Relaxed structures from a DFT study of the In vacancy at the P core of the perfect 60° dislocation in InP (F-43m)

They can include metastable forms and reference structures, such as a clean host or a free molecule. Learned potentials proposed many of the starting structures, and made any amorphous part.

The defect in the dipole's cell (In287P288, charge +1), relaxed in r2SCAN:
575
Lattice="19.6787 -20.5315 -0.9592 23.5939 20.5315 0.4259 0 0 16.707" pbc="T T T"
P 25.747 -0.472 -0.303
P 23.935 -3.849 -0.018
In 19.002 -2.994 -0.028
In 26.346 -2.988 -0.022
P 21.721 -7.262 0.149
In 24.125 -6.41 0.12
P 16.649 -3.874 0.078
P 31.586 -3.564 0.108
P 21.537 -17.548 0.187
In 16.821 -16.717 0.246
In 23.99 -16.673 0.174
P 24.152 -14.105 0.219
In 19.356 -13.259 0.246
In 26.598 -13.269 0.242
P 26.655 -10.679 0.213
In 21.79 -9.823 0.207
In 29.085 -9.793 0.248
P 29.1 -7.182 0.166
In 16.903 -6.416 0.211
In 31.529 -6.22 0.21
P 16.97 -14.168 0.313
P 19.395 -10.702 0.259
In 14.646 -9.927 0.326
P 14.577 -7.405 0.285
In 12.29 -3.08 0.351
In 34.22 -2.897 0.405
P 12.245 -10.723 0.506
In 9.885 -6.496 0.619
P 42.206 -0.486 0.559
In 37.491 0.419 0.595
P 7.478 -7.284 0.728
P 9.942 -3.978 0.727
P 35.016 -0.421 0.677
P 38.01 2.939 0.749
In 5.414 -2.931 0.84
In 8.741 0.338 0.866
In 33.447 4.053 0.924
In 35.857 7.289 0.864
P 6.184 -0.46 1.023
P 33.441 6.559 0.981
In 1.397 0.444 1.072
P 31.09 3.169 1.059
In 31.045 10.72 1.078
P 12.766 -0.668 1.193
P 9.224 2.874 1.167
In 11.811 3.6 1.221
In 28.665 7.359 1.162
P 28.648 9.889 1.186
P 11.775 6.257 1.311
P 26.315 6.421 1.299
In 14.187 7.21 1.332
P 14.217 9.828 1.277
P 21.491 9.788 1.339
In 16.655 10.667 1.332
In 23.89 10.674 1.294
P 23.98 13.233 1.324
P 16.745 13.252 1.33
In 26.374 14.143 1.262
P 26.601 16.694 1.345
P 16.755 2.926 1.444
In 26.433 3.874 1.36
P 19.09 6.351 1.396
In 21.498 7.221 1.374
In 19.195 14.083 1.359
P 19.437 16.645 1.421
In 21.902 17.53 1.417
P 24.09 2.953 1.482
In 19.186 3.777 1.486
In 17.105 0.381 1.616
P 29.315 -0.422 1.736
In 24.487 0.42 1.741
P 22.112 -0.471 1.768
In 22.645 -2.993 2.034
In 31.424 0.849 2.029
P 20.26 -3.859 2.074
P 27.684 -3.801 2.098
In 30.127 -2.894 2.136
P 14.806 -0.772 2.132
P 25.384 -7.245 2.217
In 20.487 -6.411 2.227
In 27.805 -6.377 2.235
P 17.954 -17.599 2.322
In 20.365 -16.673 2.274
P 20.535 -14.116 2.328
In 22.948 -13.238 2.298
P 23.002 -10.673 2.294
In 18.196 -9.841 2.343
In 25.422 -9.82 2.287
P 18.107 -7.29 2.3
P 32.742 -7.16 2.32
P 13.338 -4.305 2.328
In 15.577 -3.223 2.308
In 15.818 -13.278 2.403
P 15.822 -10.742 2.425
P 30.285 -10.718 2.35
In 13.423 -6.774 2.443
In 35.218 -6.393 2.454
P 35.41 -3.815 2.499
In 37.932 -3.005 2.549
In 11.029 -9.94 2.611
In 41.049 0.405 2.64
P 11.003 -7.431 2.679
P 38.592 -0.5 2.674
In 6.311 -6.444 2.828
In 8.806 -3.147 2.834
In 34.059 0.671 2.805
In 36.953 3.904 2.847
P 6.418 -3.903 2.925
P 37.016 6.431 2.936
P 34.559 3.153 2.989
P 9.632 -0.699 3.115
P 2.574 -0.442 3.148
In 5.079 0.445 3.132
In 32.25 7.352 3.084
P 11.809 -0.99 3.217
P 5.505 2.986 3.226
In 8.013 3.762 3.246
In 29.907 4.031 3.159
P 29.861 6.54 3.236
P 32.206 9.864 3.151
P 8.12 6.355 3.297
In 13.014 10.747 3.348
In 27.456 10.717 3.285
P 27.51 13.258 3.34
P 15.455 6.381 3.45
In 10.572 7.194 3.366
In 25.105 7.266 3.39
P 17.875 9.808 3.427
P 25.079 9.818 3.376
In 20.297 10.658 3.428
P 20.392 13.225 3.442
In 22.812 14.103 3.42
P 13.135 2.897 3.511
P 27.633 3.002 3.452
In 15.569 3.803 3.549
P 22.724 6.377 3.465
In 17.881 7.232 3.476
P 23.07 16.659 3.491
In 25.5 17.582 3.452
P 20.473 2.947 3.596
In 22.862 3.819 3.554
P 18.423 -0.484 3.801
In 20.829 0.401 3.81
In 28.06 0.492 3.781
P 25.739 -0.475 3.857
P 23.927 -3.849 4.144
In 26.34 -2.989 4.146
In 13.737 0.481 4.123
In 19.074 -2.979 4.162
In 23.978 -16.652 4.339
P 21.717 -7.265 4.316
P 29.1 -7.183 4.34
In 24.122 -6.409 4.29
P 31.586 -3.566 4.283
In 12.154 -3.357 4.315
P 21.53 -17.543 4.354
In 16.818 -16.715 4.416
P 24.144 -14.09 4.387
In 19.352 -13.26 4.42
In 26.589 -13.257 4.403
P 19.388 -10.702 4.428
P 26.652 -10.671 4.382
In 21.785 -9.826 4.378
In 29.085 -9.796 4.42
In 16.95 -6.513 4.437
In 31.529 -6.222 4.385
P 16.779 -3.976 4.389
P 16.964 -14.164 4.481
In 14.654 -9.969 4.555
P 14.609 -7.452 4.558
In 34.221 -2.897 4.581
P 12.245 -10.742 4.677
P 42.185 -0.485 4.718
In 9.846 -6.595 4.79
In 37.493 0.42 4.769
P 7.436 -7.327 4.904
P 9.832 -4.076 4.921
P 35.017 -0.42 4.853
P 38.007 2.942 4.923
In 35.856 7.272 5.042
In 5.445 -2.94 5.053
In 33.445 4.047 5.1
P 6.253 -0.458 5.249
In 1.363 0.453 5.206
P 31.087 3.165 5.233
P 33.437 6.552 5.156
In 8.804 0.389 5.325
In 28.659 7.343 5.339
In 31.027 10.681 5.258
P 9.267 2.914 5.388
P 28.63 9.871 5.364
In 26.378 14.146 5.443
In 26.433 3.869 5.534
P 11.783 6.297 5.496
P 26.309 6.415 5.475
In 14.21 7.225 5.528
P 14.22 9.835 5.455
P 21.499 9.805 5.517
In 16.661 10.673 5.51
In 23.899 10.683 5.471
P 23.983 13.242 5.501
P 16.745 13.255 5.505
In 19.195 14.084 5.531
P 26.62 16.699 5.531
In 11.823 3.685 5.562
P 19.115 6.385 5.579
In 21.522 7.243 5.553
P 19.43 16.646 5.59
In 21.891 17.53 5.575
P 16.851 2.951 5.675
P 24.089 2.953 5.655
In 19.264 3.822 5.682
P 22.126 -0.471 5.929
P 29.31 -0.424 5.908
In 17.3 0.414 5.931
In 24.497 0.421 5.907
In 22.678 -2.99 6.219
P 14.928 -0.528 6.163
In 31.422 0.843 6.198
P 20.303 -3.862 6.263
P 27.679 -3.798 6.269
In 30.124 -2.894 6.309
In 20.361 -16.674 6.447
P 25.379 -7.242 6.389
In 20.512 -6.417 6.409
In 27.801 -6.373 6.407
In 15.543 -3.051 6.407
P 17.948 -17.594 6.497
P 20.53 -14.116 6.504
In 22.943 -13.235 6.476
P 22.997 -10.67 6.469
P 30.284 -10.707 6.527
In 18.217 -9.873 6.541
In 25.418 -9.817 6.46
P 18.148 -7.328 6.522
P 32.744 -7.155 6.497
P 13.257 -4.051 6.497
In 15.825 -13.311 6.592
P 15.847 -10.781 6.628
In 13.395 -6.587 6.613
In 35.221 -6.391 6.632
P 35.413 -3.813 6.676
In 37.937 -3.004 6.726
In 11.057 -9.941 6.783
P 38.593 -0.498 6.849
In 41.051 0.407 6.814
P 11.025 -7.425 6.851
In 6.312 -6.45 7.014
In 34.057 0.667 6.982
In 36.951 3.897 7.027
P 6.45 -3.905 7.133
In 8.861 -3.181 7.104
P 37.016 6.423 7.117
P 34.556 3.15 7.168
P 2.494 -0.438 7.287
In 4.95 0.481 7.251
In 29.91 4.03 7.335
In 32.258 7.354 7.261
P 32.224 9.868 7.327
P 5.489 3.005 7.383
In 7.988 3.823 7.448
P 29.867 6.54 7.412
P 8.108 6.398 7.463
In 27.456 10.718 7.466
In 13.015 10.753 7.529
P 27.508 13.26 7.522
P 9.715 -0.762 7.645
P 27.636 3.003 7.628
P 15.453 6.375 7.639
P 22.736 6.391 7.646
In 10.566 7.212 7.564
In 25.115 7.273 7.57
P 17.871 9.808 7.606
P 25.079 9.823 7.555
In 20.294 10.658 7.606
P 20.382 13.223 7.618
In 22.8 14.099 7.594
In 25.453 17.58 7.606
P 13.134 2.861 7.724
In 15.579 3.797 7.747
In 22.892 3.837 7.739
In 17.882 7.234 7.661
P 23.037 16.655 7.656
P 20.512 2.961 7.79
P 18.562 -0.466 8.041
P 25.74 -0.473 8.034
In 20.936 0.423 8.014
In 28.063 0.493 7.957
In 13.751 0.399 8.204
P 23.941 -3.848 8.333
In 19.094 -2.985 8.336
In 26.35 -2.986 8.327
P 21.526 -17.545 8.527
In 23.972 -16.655 8.518
P 21.728 -7.266 8.505
P 29.098 -7.171 8.513
In 24.131 -6.41 8.472
P 16.755 -3.903 8.482
P 31.586 -3.561 8.459
In 16.82 -16.721 8.603
P 24.142 -14.091 8.561
In 19.359 -13.271 8.608
In 26.581 -13.244 8.589
P 19.4 -10.715 8.628
P 26.649 -10.66 8.556
In 21.793 -9.828 8.563
In 29.08 -9.779 8.594
In 16.938 -6.455 8.594
In 31.53 -6.216 8.561
P 16.969 -14.17 8.678
In 14.651 -9.932 8.707
P 14.596 -7.404 8.688
In 12.17 -3.454 8.682
In 34.222 -2.896 8.758
P 11.614 -0.947 8.826
P 12.251 -10.732 8.862
P 42.181 -0.488 8.894
In 37.495 0.419 8.948
In 9.831 -6.701 8.975
P 35.019 -0.419 9.031
P 7.412 -7.368 9.085
P 9.832 -4.208 9.146
P 38.008 2.941 9.104
In 5.346 -2.945 9.204
In 35.861 7.28 9.221
In 33.447 4.051 9.279
P 33.442 6.558 9.336
P 5.957 -0.431 9.383
In 1.359 0.452 9.393
P 31.089 3.17 9.413
In 31.017 10.647 9.433
In 8.374 0.467 9.462
P 9.182 2.919 9.55
In 28.658 7.331 9.516
P 28.619 9.855 9.542
P 14.214 9.832 9.632
In 23.892 10.68 9.65
In 26.355 14.139 9.618
In 26.44 3.867 9.715
P 11.765 6.272 9.669
P 26.308 6.41 9.655
In 14.189 7.218 9.713
In 21.522 7.245 9.733
P 21.494 9.806 9.695
In 16.656 10.67 9.691
P 23.965 13.237 9.678
P 16.742 13.253 9.683
In 19.193 14.083 9.712
P 26.545 16.692 9.692
P 24.098 2.952 9.841
In 11.775 3.637 9.772
P 19.117 6.39 9.759
P 19.43 16.645 9.77
In 21.892 17.527 9.759
P 16.858 2.957 9.863
In 19.268 3.829 9.862
P 22.156 -0.466 10.145
P 29.312 -0.42 10.087
In 17.351 0.425 10.117
In 24.522 0.422 10.101
P 14.997 -0.519 10.268
P 20.297 -3.859 10.45
In 22.677 -2.992 10.401
In 31.425 0.848 10.376
P 27.684 -3.796 10.453
In 30.128 -2.891 10.489
In 20.369 -16.683 10.631
In 25.425 -9.816 10.644
P 25.386 -7.242 10.572
In 20.505 -6.412 10.588
In 27.807 -6.372 10.589
In 15.605 -3.023 10.57
P 17.957 -17.606 10.676
P 20.541 -14.125 10.687
In 22.952 -13.241 10.659
P 23.007 -10.675 10.651
P 30.279 -10.69 10.694
In 18.204 -9.844 10.713
P 18.126 -7.292 10.686
P 32.743 -7.151 10.673
P 13.388 -4.171 10.732
In 15.819 -13.272 10.77
P 15.825 -10.732 10.806
In 13.432 -6.681 10.821
In 35.22 -6.391 10.81
P 35.413 -3.813 10.854
In 37.936 -3.006 10.905
In 11.056 -9.951 10.979
P 11.037 -7.44 11.048
P 38.597 -0.502 11.028
In 41.056 0.398 10.998
In 6.276 -6.481 11.186
In 8.681 -3.209 11.193
P 11.455 -0.852 11.157
In 34.061 0.672 11.161
In 36.954 3.905 11.206
P 6.309 -3.945 11.282
P 34.559 3.156 11.347
P 37.018 6.434 11.298
In 32.259 7.353 11.444
P 9.318 -0.728 11.485
P 2.455 -0.438 11.495
In 4.896 0.488 11.512
In 29.912 4.033 11.517
P 32.223 9.866 11.509
P 5.468 3.007 11.568
In 7.968 3.823 11.642
P 8.099 6.404 11.641
P 29.867 6.542 11.593
In 27.445 10.702 11.644
In 10.554 7.231 11.727
In 25.11 7.265 11.749
P 25.069 9.814 11.733
In 13.013 10.758 11.706
P 27.477 13.239 11.696
P 27.639 3.003 11.811
P 15.443 6.377 11.814
P 22.731 6.386 11.825
In 17.871 7.23 11.84
P 17.869 9.806 11.784
In 20.291 10.656 11.786
P 20.381 13.222 11.798
In 22.799 14.098 11.779
P 23.037 16.654 11.845
In 25.456 17.576 11.812
P 13.101 2.874 11.904
In 15.544 3.793 11.925
In 22.885 3.833 11.918
P 20.503 2.964 11.973
In 28.071 0.495 12.142
P 18.544 -0.457 12.246
P 25.75 -0.472 12.227
In 20.914 0.428 12.209
In 13.699 0.376 12.304
P 23.938 -3.85 12.516
In 19.076 -2.974 12.521
In 26.348 -2.988 12.509
P 31.588 -3.56 12.638
In 12.036 -3.193 12.611
P 21.527 -17.549 12.717
In 23.975 -16.658 12.713
P 24.149 -14.093 12.749
P 26.653 -10.663 12.741
In 21.794 -9.828 12.738
P 21.727 -7.267 12.68
P 29.101 -7.176 12.695
In 24.13 -6.411 12.651
In 31.531 -6.216 12.74
P 16.739 -3.878 12.686
In 16.825 -16.722 12.772
P 16.973 -14.171 12.836
In 19.361 -13.264 12.78
In 26.591 -13.248 12.775
P 19.398 -10.706 12.791
In 29.086 -9.788 12.779
In 16.928 -6.422 12.773
In 14.648 -9.905 12.917
P 14.591 -7.376 12.939
In 34.224 -2.895 12.936
P 12.255 -10.726 13.056
In 9.854 -6.573 13.134
P 42.173 -0.49 13.089
In 37.501 0.418 13.126
P 35.023 -0.419 13.208
P 7.444 -7.319 13.252
P 9.787 -4.059 13.254
P 38.012 2.941 13.278
In 5.388 -2.929 13.421
In 35.863 7.286 13.406
P 6.088 -0.44 13.544
In 33.449 4.055 13.459
P 33.444 6.562 13.518
In 1.346 0.45 13.605
P 31.091 3.174 13.594
In 31.034 10.689 13.611
In 8.612 0.391 13.736
P 9.214 2.919 13.697
In 28.663 7.348 13.695
P 28.636 9.875 13.718
P 11.757 6.323 13.819
P 26.313 6.417 13.833
P 14.216 9.841 13.807
In 23.89 10.678 13.83
In 26.365 14.142 13.805
In 26.437 3.872 13.894
P 19.104 6.374 13.934
In 14.184 7.227 13.891
In 21.508 7.236 13.91
P 21.492 9.799 13.873
In 16.655 10.671 13.869
P 23.972 13.236 13.859
P 16.743 13.254 13.861
In 19.192 14.082 13.892
P 26.578 16.693 13.888
In 21.888 17.525 13.945
P 16.811 2.948 14.031
P 24.095 2.953 14.019
In 11.797 3.703 13.998
In 19.216 3.805 14.034
P 19.427 16.643 13.951
In 17.076 0.369 14.207
P 22.144 -0.468 14.326
P 29.315 -0.42 14.27
In 24.511 0.424 14.284
P 20.285 -3.857 14.63
P 27.684 -3.799 14.631
In 22.665 -2.993 14.581
P 14.688 -0.406 14.572
In 31.425 0.851 14.558
In 15.467 -2.855 14.67
In 30.128 -2.892 14.667
In 20.368 -16.679 14.814
In 22.953 -13.242 14.84
P 23.005 -10.675 14.83
In 25.425 -9.821 14.825
P 25.384 -7.246 14.752
In 20.503 -6.408 14.761
In 27.805 -6.376 14.768
P 13.188 -3.899 14.82
P 17.954 -17.598 14.856
P 20.539 -14.12 14.864
In 15.828 -13.302 14.935
P 30.284 -10.704 14.882
In 18.211 -9.84 14.882
P 18.129 -7.291 14.851
P 32.744 -7.153 14.851
P 15.85 -10.772 14.963
In 13.353 -6.44 14.975
In 35.22 -6.39 14.988
P 35.414 -3.812 15.032
In 11.057 -9.887 15.149
In 37.938 -3.004 15.087
P 11.018 -7.368 15.215
P 38.598 -0.499 15.211
In 41.057 0.403 15.189
In 34.06 0.669 15.335
In 6.331 -6.418 15.363
In 8.853 -2.973 15.394
In 36.955 3.899 15.381
P 6.486 -3.883 15.461
P 34.561 3.151 15.522
P 37.021 6.425 15.474
P 9.903 -0.687 15.581
In 32.262 7.376 15.619
P 2.511 -0.444 15.673
In 4.988 0.452 15.668
P 5.492 2.988 15.747
In 29.912 4.043 15.694
P 32.232 9.892 15.684
In 8.001 3.801 15.786
P 8.115 6.386 15.823
P 29.873 6.554 15.769
In 27.461 10.726 15.819
In 10.576 7.21 15.914
In 25.108 7.27 15.924
P 25.084 9.822 15.908
In 13.015 10.755 15.883
P 27.527 13.268 15.872
P 13.015 2.611 15.952
P 27.64 3.008 15.987
In 15.335 3.701 16.03
P 15.422 6.324 15.977
P 22.728 6.38 15.998
In 17.84 7.2 16.008
P 17.862 9.785 15.959
In 20.282 10.645 15.962
P 20.38 13.213 15.976
In 22.798 14.094 15.956
P 23.041 16.651 16.024
In 25.46 17.578 15.987
P 20.48 2.948 16.137
In 22.865 3.823 16.092
P 18.447 -0.485 16.328
In 28.067 0.498 16.32
In 20.837 0.406 16.358
